DFT results

According to BEEF-vdW, ZrTaOs2 [Fm-3m] (compare: mixture) has a formation energy calculated with the BEEF-vdW functional of -0.383 eV per atom, a standard deviation σ_BEEF of the formation energy E_f of 0.077 eV per atom, a spread in the energy relative to the mixture of competing phases of 15 meV per atom and a fraction of the ensemble in which it is lower in energy than the mixture of competing phases of 0.00 %.